Simulation summary

HSE06 run on HfZrO4 (hafnium zirconate) [Pc], Y–C complex (Y_Zr–C_O), polar orthorhombic phase, Hf and Zr in alternate (001) planes, charge 0, spin 1/2, on the O site with 2 Hf and 1 Zr at a mean 2.11 Å, about C1 symmetry, nucleus: O with 1 Zr at 2.00 Å, 1 Hf at 2.05 Å and 1 Y at 2.28 Å, 2.81 Å from the atom with the most spin (remark: this charge is never the stable one) finished: ¹⁷O hyperfine coupling (Axx + Ayy + Azz)/3 = -6.62 MHz, axial component of the ¹⁷O hyperfine tensor, (A∥ − A_iso)/2 = -2.53 MHz, ¹⁷O quadrupole coupling constant = -1.19 MHz, asymmetry parameter η = 0.87, site spin magnetisation (Voronoi-cell integration) = 0.019 electrons, atomic s spin population ρs (PAW sphere) = 0.001 electrons
LAK on r²SCAN geometries run on amorphous In-Ga-Zn oxide (In:Ga:Zn = 3:2:1), Ga atom (bonded to 4 O; 3.24 Å from the defect) at an O vacancy (charge 0; the missing O was bonded to 1 In, 1 Ga and 1 Zn; nearest metals Zn at 1.6 Å, Ga at 1.6 Å, In at 2.2 Å, Ga at 3.2 Å and Ga at 3.7 Å) (remark: such values missed their lab check; a learned potential made the glass; the sign means little, as η is near 1) finished: ⁷¹Ga quadrupole coupling constant (C_Q) = 20.0 MHz
r²SCAN+rVV10 run on SiF4 adsorbed on bare wurtzite ZnO(10-10), coverage 0.75 per nm², intact finished: adsorbate net charge from Bader analysis = -0.01 e, vacuum level shift ΔE_vac due to adsorption = 0.65 eV
binary-encounter-Bethe (BEB) theory on G0W0 levels//ωB97X-D3(BJ) run on gaseous LaCl3(OH2), name: aquatrichlorolanthanum (remark: not checked against measurements) finished: σ_ion (total, electron impact, 12 eV) = 0.567 Å², σ_ion (total, electron impact, 15 eV) = 3.65 Å², σ_ion (total, electron impact, 20 eV) = 7.97 Å², σ_ion (total, electron impact, 30 eV) = 13.5 Å², σ_ion (total, electron impact, 50 eV) = 17.8 Å², σ_ion (total, electron impact, 70 eV) = 18.5 Å²
r2SCAN run on amorphous indium gallium zinc oxide with an atomic ratio of In:Ga:Zn = 1:1:4, Zn atom (bonded to 4 O; 2.86 Å from the defect) at an O vacancy with one H 4.2 Å away (charge -1; as H on metal; the missing O was bonded to 4 Zn; the metals nearest to the vacant site are Zn at 1.5 Å, Zn at 1.7 Å, In at 2.1 Å, Zn at 2.7 Å and Zn at 3.3 Å) (remark: such values missed their lab check; a learned potential made the glass; it may ionize in a larger cell; metals trap two of the electrons, and in HSE06 such forms are almost never as stable as charge +1; the sign means little, as η is near 1) finished: C_Q(⁶⁷Zn) = 23.8 MHz, electric field gradient asymmetry parameter = 0.93
r²SCAN + T-matrix and Boltzmann transport run on cubic boron nitride, substitutional H impurity at the N site, neutral, H relaxed off the site (remark: this method missed its lab check) finished: defect density threshold for 10% suppression of κph at room temperature = 2.3e+18 per cm³, defect density threshold for 50% suppression of κph at room temperature = 4e+19 per cm³
r²SCAN on HSE06 geometries run on GaAs (gallium monoarsenide), substitutional Ti impurity at the Ga site, charge 0, spin 1/2, about D2d symmetry, nucleus: Ga with 4 As at 2.45 to 2.46 Å, 4.01 Å from the atom with the most spin, mean of 4 alike finished: site spin magnetisation (Voronoi-cell integration) = -0.002 electrons
r2SCAN run on Si replacing Al near the interface of an amorphous Al2O3 layer on amorphous InGa3Zn2O8, 1.2 Å into the amorphous Al2O3 from interface 2, at a site bonded to 4 O (remark: one site in one model; shallow levels aren't counted) finished: stable defect charge from VBM to CBM of amorphous InGa3Zn2O8 = 1 e
PBEsol on HSE06 geometries run on sinoite (disilicon dinitride oxide), substitutional Sc impurity at the Si site, charge +1, spin 1, about C1 symmetry, nucleus: Si with 1 O at 1.59 Å and 3 N at 1.70 to 1.73 Å, 4.38 Å from the atom with the most spin (remark: the isotropic part lacks core polarization) finished: ²⁹Si isotropic hyperfine coupling constant = 9.05 MHz, A_dip(²⁹Si) (A∥ = A_iso + 2A_dip) = -0.13 MHz
PBE0-D3(BJ)/SMD//B3LYP-D4 run on NH3-assisted Si-N hydrolysis step in aqueous etching of SiCN (modeled by the Si(CH3)(OH)2-NHSiH3 cluster), 3 further explicit waters, etchant at 1 mol/L, associative path (remark: this method missed its lab check; in ωB97M-V/SMD it lies below a neighboring minimum, so is no barrier from that side) finished: free energy of the third transition state (Si-N bond breaking) with respect to the isolated reactants at 25 °C = 43.5 kJ/mol
rev-vdW-DF2 run on transition state for inward diffusion of O at CoSi(100) with mixed Co/Si termination, the most weakly bound atom of an adsorbed layer of 10.3 O atoms/nm² (8 per cell), with the others left on the surface, between its most stable site up to 2.15 Å deep and that 2.15 to 4.3 Å deep finished: O z-coordinate relative to the top atoms of the clean slab (positive towards vacuum) = -2.88 Å, O–Si NN distance = 1.68 Å, O–Co NN distance = 1.83 Å, r(O···O) to the closest other O in the layer = 4.36 Å, Bader charge on O = -1.50 e
r²SCAN+rVV10 on rev-vdW-DF2 geometries run on bare Ag(111) surface, ordered monolayer of the thiol C6HF5S (R-SH → RS* + ½ H2, R = pentafluorophenyl), 3.47 molecules per nm², 2 per cell (remark: this kind of calculation missed its lab check; without the metal adatoms that real thiolates bind; such changes were mostly too negative) finished: work function change upon coating = 0.97 eV
r2SCAN run on one oxygen atom introduced into the amorphous Ta36Si14N50 structure, in one cell, at the most stable site, with nearby atoms Ta 2.09, Ta 2.23, Ta 2.26, Ta 2.42 Å away (remark: a most stable site has a host atom moved to another place, and a lower one may have been missed; a learned potential made the glass) finished: lowest of the three normal-mode frequencies of oxygen in a rigid host = 342 cm^-1, second-highest of the three vibrational frequencies of O in the frozen host = 348 cm^-1, O vibrational frequency (frozen host, highest of three modes) = 500 cm^-1
r2SCAN run on P42/nmc tetragonal HfO2, In on 6.25% of cation sites, compensating O vacancies on 1.56% of O sites, clamped to the polar phase's (111) plane at -2% biaxial strain, in its own lowest orientation, one quasi-random Hf30In2O63 cell (remark: the same calculation in r2SCAN+rVV10 missed its lab check; the tetragonal cell is distorted, and is tetragonal only on average) finished: relative energy (polar Pca2_1 film = 0) = 9.6 meV per formula unit
DD-PBE0 on HSE06 geometries run on MgO (magnesium monoxide), vacancy–Ga complex (v_Mg–Ga_Mg), charge +1, spin 1, about C2v symmetry, nucleus: O with 5 Mg at 2.02 to 2.06 Å, 3.06 Å from the atom with the most spin, mean of 2 alike finished: ¹⁷O hyperfine coupling (Axx + Ayy + Azz)/3 = -3.32 MHz, axial component of the ¹⁷O hyperfine tensor, (A∥ − A_iso)/2 = -2.01 MHz, ¹⁷O quadrupole coupling constant = -0.67 MHz, site spin magnetisation (Voronoi-cell integration) = 0.040 electrons
HSE06 on r²SCAN+rVV10 geometries run on P21/c monoclinic phase of ZrO2 with Ge dopants on 6.25% of cation sites and Sn co-dopants on 6.25%, stress-free, one quasi-random Zr28Ge2Sn2O64 cell (remark: not checked against measurements) finished: energy relative to the polar orthorhombic Pca2_1 phase = -45.3 meV per formula unit